{"compound": "orthorhombic ZrZn2S4", "space_group": "Pnnm", "method": "r²SCAN+rVV10", "atomic volume [A^3/atom]": 20.4}
{"compound": "monoclinic ZrHfFeS5", "space_group": "P21/c", "method": "HSE06+D3", "atomic volume [A^3/atom]": 20.8}